We ran r2SCAN-D4//ωB97X-D3(BJ) on the gas-phase electron-impact dissociative ionization e + GaFCl → GaF⁺ + Cl + 2e (remark: not checked against measurements) and found that its reaction threshold energy from thermochemistry at 0 K is 12.56 eV.
We ran B2GP-PLYP-D3(BJ)//ωB97X-D3(BJ) on the gas-phase dissociative electron attachment e⁻ + W(vinyl)F5 → WF5⁻ + C2H3 (remark: not checked against measurements) and found that its reaction threshold energy from thermochemistry at 0 K is 0.23 eV.